Simulation summary

DFT-HSE06 run on Ba2SrBeO4 in P21/c, no. 14 finished: theoretical min. direct gap = 4.32 eV